Task: estimate the r2SCAN+rVV10 result for thorium nitride fluoride (ThNF) (space group R-3m).
Answer: volume 16 Å³ per atom

Q: What does r2SCAN give for PdPtF6 (space group R-3)?
A: The elongation of the equilibrium shape is 1.15, the flatness of the equilibrium shape is 1, the share of the equilibrium shape on its main form of face is 99 %, the mean surface energy of the equilibrium shape is 0.45 J/m², the formation energy of a 5 nm particle is -1.469 eV per atom and the sphericity of the equilibrium shape is 0.81.

Task: estimate the HSE06 result for Li5TcO6 (space group C2/m).
Answer: calculated band gap 2.6 eV

Q: What does r2SCAN+rVV10 give for Pd3AuH2 (space group Cmmm)?
A: The volume is 11 Å³ per atom.

Task: estimate the r2SCAN result for TlCuSc2Se4 (space group R3m).
Answer: net moment 0.0 μB per atom

Task: estimate the HSE06 result for TlAlO2 (space group Ima2).
Answer: calculated least direct gap 3.76 eV

Task: estimate the r2SCAN+rVV10 result for Cs3ScAs2 (space group Ibam).
Answer: volume 40 Å³ per atom

Task: estimate the PBEsol result for a V(Cd)^× center in Na2CdSiO4 (space group I-4) (Cd-rich).
Answer: defect formation energy 5.2 eV

Task: estimate the PBEsol result for Ag on P on 3-plane ZnS on Si(110).
Answer: log10 of the density of mid-gap states 13.09 per eV and cm² and work of separation 1.01 J/m²

Task: estimate the r2SCAN+rVV10 result for CaAuP (space group P63/mmc).
Answer: density 7.24 g/cm³, energy above competing phases -90 meV/atom, cohesive energy 4.19 eV/atom and states at Fermi level 0.06 per eV per atom

Task: estimate the r2SCAN result for silver sulfobromide (Ag3SBr) (space group R3).
Answer: volume 22 Å³ per atom

Q: What does r2SCAN+rVV10 give for actinium trihydride (AcH3) (space group Fm-3m)?
A: The calculated band gap is 1.0 eV.